First-principles data

With MN15, we obtain for Te at a substitutional site (TeI) (site 2 of 2) in I [Cmcm] (on 1 of 32 sublattice sites) a total spin moment per cell of 1 Bohr magnetons and a maximum atom-resolved spin moment of 0.603 Bohr magnetons.